DFT results

## polar orthorhombic HfO2 [Pca21], migration of the Ru interstitial, path: the lowest for long-range travel along one line, charge +2
HSE results
remark: a doubtful electronic state; not checked against measurements
activation energy for migration: 3.80 eV

## alpha-quartz SiO2, N interstitial (N_i), charge -1, atom: N with 1 O at 1.46 Å and 2 Si at 1.70 Å, part of the defect
PBEsol ΔSCF on r2SCAN geometries results
remark: such values missed their lab check
N 1s binding energy minus that of nitrogen substituting for oxygen in charge state -1: 3.40 eV